First-principles data

PET-MAD-S 1.6 (machine-learned potential) predicts that Bi substituting for Te in PtMoSe3Te in P3m1 (1 in 4) (remark: doubtful: it includes the strain energy of another functional's geometry) has a ΔE$_{sub}$ of 1.1 eV. GGA-PBE gives the (010) face of ordered Ta$_{0.25}$Nb$_{0.75}$Ru in Cmmm, No. 65 (18.0 Å thick film) a vacuum work function of 4.4 eV. SevenNet-l3i5 (machine-learned potential) gives the (11-20) surface of GaAlN2 in P3m1 (7.9 Å film) a surface energy of 1.9 J/m2. r2SCAN meta-GGA gives B$_{C}$ in tetragonal LaC$_2$ (1 out of 16) a ΔE$_{sub}$ of 0.9 eV. GGA-PBEsol predicts that TaVO$_5$ in P2$_1$/m, No. 11 has a shortest interatomic contact of 1.589 Å. GGA-PBE gives the (11$\bar{2}$0) face of SrAgAs in P6$_3$/mmc, No. 194 (6.7 Å thick film) (remark: doubtful: it includes the strain energy of another functional's geometry) a surface energy of 0.8 J/m2. SevenNet-0 (machine-learned potential) gives In$_{Sn}$ in SnSi$_2$ in I$\bar{4}$m2, No. 119 (1 out of 10) a ΔE$_{sub}$ of 0.3 eV. r2SCAN meta-GGA predicts that Pb$_{Bi}$ in LiBi in P4/mmm, No. 123 (1 out of 16) (remark: doubtful: the k-mesh, or the interpolation on it, may be too coarse) has a lattice constant a of 3.356 Å and a cell parameter along the c axis of 4.186 Å.